V$_2$Se$_3$ [P2$_1$/m, monoclinic] by DFT-r2SCAN -> shear modulus 41.6 GPa, Young's modulus 102 GPa, Poisson ratio 0.23, density 5.62 g/cm³, hydrostatic bulk modulus 62.0 GPa, universal anisotropy index 0.23
Ta$_3$Te$_4$S$_2$ [P3m1, trigonal] by r2SCAN+rVV10 -> volume 25.3 Å³/atom
Cs2GeI2Br2 [I4/mmm] by r2SCAN+rVV10 -> mean Bader charge (Cs) 0.85 e, mean Bader charge (Ge) 0.82 e, mean Bader charge (I) -0.52 e, mean Bader charge (Br) -0.74 e
HgIn$_8$ [I4/mmm, tetragonal] by DFT-r2SCAN -> energy of formation 0.00 eV/atom
C$_{12}$H$_{17}$KO [P2$_1$, monoclinic] by r2SCAN+rVV10 -> electrons per atom (filled shells, K 3p) 6.0, band centre from the valence band top (filled shells, K 3p) -13.18 eV, electrons per atom (filled shells, H 1s) 0.7, band centre from the valence band top (filled shells, H 1s) -5.66 eV, electrons per atom (filled shells, C 2p) 2.9, band centre from the valence band top (filled shells, C 2p) -5.36 eV
C$_{13}$H$_{11}$BrO$_2$S [P$\bar{1}$, triclinic] by r2SCAN+rVV10 -> volume 10.4 Å³/atom
Co$_5$AlO$_8$ [R$\bar{3}$m, rhombohedral] by r2SCAN+U -> bulk modulus 214 GPa
La$_2$Pd$_3$ZnGe$_4$ [P$\bar{4}$m2, tetragonal] by DFT-r2SCAN -> permittivity at 633 nm (ε1) 1.9, permittivity at 633 nm (ε2) 15